Simulation summary

- rhombohedral Hf1 Sb2 Sc1 [R-3m, no. 166]: r2SCAN unscreened plasma frequency 4.34 eV, Fermi velocity vF (rms) 5.96 ×10⁵ m/s, ρ0λ product 16.4 ×10⁻¹⁶ Ω m², ωp,min 4.00 eV, max. plasma freq. 4.50 eV, resistivity–mean free path product along the best axis 15.2 ×10⁻¹⁶ Ω m²
- orthorhombic P1 Pd2 Pt1 [Pnma, no. 62]: r2SCAN unscreened plasma frequency 3.41 eV, Fermi velocity vF (rms) 4.20 ×10⁵ m/s, ρ0λ product 19.1 ×10⁻¹⁶ Ω m², ωp,min 3.23 eV, max. plasma freq. 3.54 eV, resistivity–mean free path product along the best axis 18.4 ×10⁻¹⁶ Ω m²
- hexagonal Al2 Ni1 Zr6 [P-62m, no. 189]: r2SCAN unscreened plasma frequency 3.84 eV, Fermi velocity vF (rms) 3.19 ×10⁵ m/s, ρ0λ product 11.7 ×10⁻¹⁶ Ω m², ωp,min 2.30 eV, max. plasma freq. 5.79 eV, resistivity–mean free path product along the best axis 5.77 ×10⁻¹⁶ Ω m²
- monoclinic B2 Ni8 V1 [C2/m, no. 12]: r2SCAN unscreened plasma frequency 3.18 eV, Fermi velocity vF (rms) 2.61 ×10⁵ m/s, ρ0λ product 13.9 ×10⁻¹⁶ Ω m², ωp,min 2.80 eV, max. plasma freq. 3.50 eV, resistivity–mean free path product along the best axis 12.3 ×10⁻¹⁶ Ω m²